Simulation summary

Q: What does MACE-MPA-0 (machine-learned potential) give for orthorhombic Ru1 Sc1 W1 [Imma, #74]?
A: The Voigt–Reuss–Hill shear modulus is 63.12 GPa, the E_Hill is 170.7 GPa, the ν (Hill average) is 0.352, the longitudinal acoustic velocity (polycrystalline average) is 5.162 km s⁻¹, the polycrystalline transverse sound velocity is 2.465 km s⁻¹ and the elastic-constant Debye temperature TD is 317.4 K.